P on Si's site next to Sc on Si's site in 4H-SiC (P63mc) (4H polytype, charge 0, on the Si site with 4 C at 1.88 to 1.89 Å, atom: Sc with 4 C at 2.10 to 2.14 Å, part of the defect) was studied in r²SCAN, where its ground-state partial charge on scandium from Bader analysis equals 1.71 e. Bi on W's site in amorphous W4N (mean over sites) was studied in RPBE on r2SCAN geometries (remark: not checked against measurements; a learned potential made the glass; only 1 site gave a value; sites were chosen for an easy hop of the host's atom), where its E$_{m}$ into a neighbouring V_W equals 0.28 eV and its activation energy of the vacancy hop relative to that of W itself (difference in barriers minus vacancy binding) equals -2.34 eV. the surface reaction SiH$_{2}$I$_{2}$* → SiH$_{2}$I* + I* on silicon-terminated NbSi$_{2}$(10$\bar{1}$2) precovered with 7.8 CH$_{3}$O/nm² (1.53 nm² cell) was studied in rev-vdW-DF2 (remark: this method missed its lab check on clean surfaces' barriers; the surface itself rearranges; it may split as it lands; the saddle has no imaginary mode on a rigid slab; the layer rearranges into a higher form than its reference, and a lower one may exist), where its transition-state energy relative to the adsorbed reactant equals 2.84 eV. Within ωB97M-V/SMD//B3LYP-D4, the third stable intermediate on the aqueous OH⁻ pathway for Si-N bond breaking in SiF$_{3}$-NHCH$_{3}$ as a cluster model of SiCN (3 further explicit waters, etchant at 1 mol/L, associative path; at this point: adduct) is found to have a WBI(Si–N_leaving) of 0.39, an IAO charge on the central Si atom of 1.96 e, an IAO partial charge of the leaving nitrogen atom of -0.62 e and a WBI(Si–O, new bond) of 0.90. Within r2SCAN on HSE06 geometries, the (V$_{\mathrm{Sn}}$ + Nb$_{\mathrm{Sn}}$) complex in rutile tin dioxide (charge -2, spin 1/2, about C1 symmetry, nucleus: O with 2 Sn at 2.06 to 2.10 Å, with the most spin) (remark: in a test radical the isotropic part was over 25% off the all-electron value) is found to have an isotropic hyperfine parameter a for ¹⁷O of -99.5 MHz and an electron–nuclear dipolar coupling constant T for ¹⁷O (A∥ = A$_{iso}$ + 2T) of -125 MHz. Within r2SCAN+rVV10, one Xe atom in bond-switching model of amorphous SiO$_{2}$ at normal density (at one cell's bottleneck, in a ring of 7 Si and 7 O atoms, centred 2.21 Å from the nearest atom of the undisturbed glass, closest contact Xe to O 2.74 Å) (remark: not checked against measurements; the glass is a bond-switching model) is found to have an overall permeation barrier along the optimal minimum-energy path (MEP) through the glass, referenced to the isolated gas species of 2.26 eV, an overall diffusion barrier along the optimal minimum-energy path (MEP) through the glass, referenced to the lowest-energy site of 2.65 eV and a ZPE-corrected minus uncorrected permeation barrier of 0.02 eV. Within r²SCAN, the (Ge$_{\mathrm{Al}}$ + Ca$_{\mathrm{Al}}$) complex in wurtzite aluminum nitride (charge 0) is found to have a Bader charge on a single Al atom at 3.5 Å from the defect centre of 2.41 e, a Bader charge on a single N atom at 3.6 Å from the defect centre of -2.32 e, an avg. Bader charge (4 Al sites, 4.1 Å from defect center) of 2.41 e, a Bader charge on a single Al atom at 4.2 Å from the defect centre of 2.41 e and an avg. Bader charge (2 Al sites, 4.7 Å from defect center) of 2.41 e. Within PBEsol ΔSCF on r2SCAN+rVV10 geometries, a C atom (in C3H9Si; bonded to 3 H and Si; one of 3 alike) of reacted SiMe3Cl (split into C3H9Si (on O) and Cl (on Ga)) on clean β-Ga$_{2}$O$_{3}$(010) surface (coverage 0.73 per nm²) (remark: its lab check passed, but had no case like this; the surface is metastable, as it has a lower form; other products may be lower) is found to have a C 1s binding energy (referenced to the vacuum level of the adsorbate-free surface, calibrated to one measured line) of 289.82 eV. Si–O bond cleavage in Si(OH)$_{3}$-OSi(OH)F$_{2}$ (a cluster model of SiO$_{2}$) by HF$_{2}$⁻ in aqueous solution (3 further explicit waters, etchant at 1 mol/L, associative path) was studied in ωB97M-V/C-PCM//B3LYP-D4 (remark: this method missed its lab check), where its ΔG‡(25 °C, largest rise from reactants or any earlier minimum) equals 36.3 kJ/mol and its log10 of the pseudo-first-order Eyring rate constant per bond in s⁻¹ at 25 °C and 1 mol/L etchant equals 6.4. Within r²SCAN, a normal Si–Si bond carrying an added F atom close to the Si(001)/Si$_{4}$O$_{5}$N$_{2}$ interface (0.1 Å into the amorphous Si4O5N2 from interface 2) (remark: one site in one model; a lower state of another sort isn't counted; not checked against measurements) is found to have a defect binding energy (positive if binding is favorable) relative to F_i placed 5.3 Å inside the Si, with the Fermi energy at the VBM of Si of 0.76 eV. The reaction P-O + CH3OH → P-OCH3 + H-O of one molecule with one P-O bond in borophosphosilicate glass with three B and two P to 14 Si (modelled as Si28B6P4O75) (at one 1.57 Å bond picked as typical, with the attacked P bonded to 4 O, and the leaving O to 1 P and 1 Si at an angle of 163° to the bond) was studied in PBE0-D3(BJ) on r2SCAN+rVV10 geometries (remark: the same calculation in r2SCAN+rVV10 missed its lab check on reaction energies; the glass is a bond-switching model), where its overall reaction energy from the free gas molecule and guest-free glass to the product (negative if downhill) equals 0.17 eV. Within r2SCAN on HSE06 geometries, Si on Hf's site next to Si on Hf's site in monoclinic HfO2 (P21/c) (charge +1, spin 1/2, about C1 symmetry, nucleus: Si with 4 O at 1.65 to 1.71 Å, part of the defect, 3.2 Å from the atom with the most spin) is found to have a net spin within the atom's Voronoi cell of 0.000 electrons. Au$_{\mathrm{Ge}}$ in ordered GeSe$_{0.25}$S$_{0.75}$ (P$\bar{1}$, #2) (an ordered alloy, on the 2i site with 2 S + 1 Se neighbours at a mean 2.48 Å) was studied in DD-RSH-CAM, where its shortest Au–Ge separation, defect charge -3 equals 2.54 Å and its off-center distance of the Au dopant, charge state -3 equals 0.61 Å. SiH3 adsorbed on Si-terminated MnP-type RhSi(011) (axes b < a < c) precovered with 15.2 Si per nm² (1.58 nm² cell) was studied in r2SCAN+rVV10//rev-vdW-DF2 (remark: the same calculation in rev-vdW-DF2 missed its lab check on clean surfaces; an adsorbed state may be short-lived), where its change in E$_{ads}$ with respect to the pristine surface (positive = less strongly bound) equals 0.45 eV. GeTe (germanium telluride) (R3m, #160) (polar rhombohedral structure, in biaxial tension in (0001), equal strains in the plane, free along its normal) was studied in GGA-PBEsol (remark: not checked against measurements; in r2SCAN an instability sets in before the peak), where its ideal biaxial strength (first maximum of the true stress) equals 7.21 GPa and its in-plane equibiaxial strain ΔL/L$_{0}$ at the stress peak equals 16 %. The (N$_{\mathrm{O}}$ + C$_{\mathrm{O}}$) complex in monoclinic zirconia (charge +3, at a 3-fold site of O, C1 symmetry, local vibrational mode: the only one, mainly a stretch of N-C) was studied in r²SCAN, where its mode kinetic energy fraction on the defect C equals 0.54 and its mode kinetic energy fraction on the defect N equals 0.46. Within optB88-vdW on rev-vdW-DF2 geometries, an ordered monolayer of C6H6O (R-OH → RO* + ½ H2, R = phenyl) on bare Ta(110) (4.35 molecules per nm², 2 per cell) (remark: not checked against measurements; a ring has leant over, and binds through its carbons) is found to have a SAM formation energy per molecule vs the unfunctionalized surface and gas-phase precursor (negative if exothermic) of -2.68 eV. Within PBEsol ΔSCF on r2SCAN geometries, the (V$_{\mathrm{O}}$ + Sr$_{\mathrm{Hf}}$) complex in ordered Hf$_{0.5}$Zr$_{0.5}$O$_{2}$ (Pc, #7) (polar orthorhombic phase, Hf and Zr in alternate (001) planes, charge -2, on the O site with 2 Hf at 2.04 to 2.13 Å and 1 Zr at 2.17 Å, atom: Sr with 7 O at 2.34 to 2.96 Å, part of the defect) (remark: such values missed their lab check, which had only other elements) is found to have a Sr 3d binding energy minus that of strontium substituting for hafnium in charge state -2 of 0.17 eV. Interstitial O diffusion in NiSi (nickel monosilicide) (Pnma, #62) (in the slowest direction, along [100]) was studied in r2SCAN+rVV10 + harmonic transition-state theory on rescaled r2SCAN geometries and vibrations (remark: not checked against measurements), where its log10 of the diffusion coefficient in m²/s at 100 °C equals -18.5, its log10 of the diffusion coefficient in m²/s at 400 °C equals -13.1, its log10 of the diffusion coefficient in m²/s at 800 °C equals -10.7, its activation energy for diffusion from the Arrhenius slope at 400 °C equals 0.89 eV and its base-10 logarithm of the Arrhenius prefactor for diffusion in m²/s at 400 °C equals -6.4. Within r2SCAN+rVV10, polar orthorhombic (Pca21) HfO$_{2}$ with Gd on 6.25% of the cation sites and compensating vacancies on 1.56% of the O sites ((111) film at -2% biaxial strain, one quasi-random Hf30Gd2O63 cell, uniform polarization reversal with oxygen crossing the cation planes, through Pbcm) is found to have a mean distance moved by the anions relative to the cations of 0.670 Å and an effective anion charge averaged over the switching path of -2.04 e. the reaction 7/2 W(s) + SiH(CH3)3(g) → 1/2 WSi2(s) + 3 WC(s) + 5 H2(g) was studied in rev-vdW-DF2 (remark: not checked against measurements), where its electronic energy of reaction equals 0.30 eV, its Gibbs reaction energy at 200 °C, all gases at 1 bar each equals -2.46 eV, its Gibbs reaction energy at 300 °C, all gases at 1 bar each equals -2.84 eV and its Gibbs reaction energy at 400 °C, all gases at 1 bar each equals -3.24 eV. Within LAK on r2SCAN geometries, hexagonal wurtzite CdSe (P6₃mc) containing 4.9×10²⁰ Cl per cm³ on Se sites, 2.78% of them (periodic array of neutral dopants, at the undoped r2SCAN+rVV10 lattice, no spin-orbit coupling) (remark: the same calculation in HSE06 missed its lab check) is found to have a Fermi energy measured from the top of the valence band of 2.417 eV, an upward shift of the absorption onset energy of 1.092 eV, an electron effective mass from the plasma frequency of 0.344 m_0 and an unscreened plasma frequency of 1.40 eV. MoO$_{2}$Cl$_{2}$ adsorbed on the Si-terminated Mo$_{3}$Si(110) surface pre-covered by 11.8 O nm⁻² (1.35 nm² cell) was studied in rev-vdW-DF2 (remark: the surface itself rearranges; the layer rearranges into a higher form than its reference, and a lower one may exist; it may split as it lands; the layer has a lower arrangement that the search missed), where its q$_{ads}$ (Bader) equals -1.56 e, its change in work function due to adsorption equals 0.03 eV and its highest unscaled harmonic adsorbate frequency ω$_{max}$ equals 985 1/cm. Within HSE06 on r2SCAN geometries, an O atom (bonded to 2 Ga and 1 Zn; 2.90 Å from the defect) at interstitial H (charge -1; as H on metal; nearest metals Zn at 1.6 Å, Zn at 1.8 Å, Ga at 2.8 Å, Zn at 2.9 Å and Zn at 2.9 Å) in amorphous Ga-Zn mixed oxide with a molar Ga-to-Zn ratio of 1:1 (remark: such values missed their lab check; a learned potential made the glass; usually not the lowest form at this charge) is found to have a ¹⁷O C_Q of 4.84 MHz.